Computed values

r2SCAN with semicore states run on underdense amorphous InGaZnO4 of density 5.53 g/cm³, O atom (bonded to 2 In and 1 Ga at 1.84 to 2.11 Å), pristine, quenched model 8 (remark: such values missed their lab check; a learned potential made the glass) finished: ¹⁷O QCC (C_Q) = 5.40 MHz